DFT results

We ran r²SCAN on Ca6Bi2S9 [C2/c] and found that its bulk modulus is 56 GPa.